DFT results

formula & system & functional & remark & energy of the initial state relative to the neutral dangling bond alone, H2 in the gas and an electron at the conduction edge of InP [eV] & energy of the transition state relative to the neutral dangling bond alone, H2 in the gas and an electron at the conduction edge of InP [eV] & energy of the final state relative to the neutral dangling bond alone, H2 in the gas and an electron at the conduction edge of InP [eV] \\
\hline
DB_In (back bonds to 2 P + 1 O) near the Al$_{2}$O$_{3}$/InP interface on the In-terminated (001) face of InP & 0.5 Å into the InP from interface 1, the upper cation-terminated (001) face of InP against Al2O3, total charge -1, reaction: In-H + H in a bond of the channel → bare In + H2 & HSE06 & one path at one site in one model; the bonds that change differ from those named; not checked against measurements & 0.56 & 1.51 & 0.15 \\